DFT results

compound; system; theory; remark; shortest bond length S-F [Å]; longest bond length S-F [Å]; bond length S-Ni (to the surface) [Å]; height above the adsorbate-free surface's top heavy atom [Å]
bare (010) surface of NiSi (space group Pnma, b < a and b < c); "S atom (in F2S; bonded to 2 F, and to Ni of the surface) of reacted SF4 (split into F2S (on Ni) and 2 × F (on Si)), adsorbate coverage of 0.89 per nm²"; r2SCAN+rVV10; "the thin slab distorts; the surface is metastable, as it has a lower form; other products may be lower"; 1.62; 1.63; 2.10; 1.9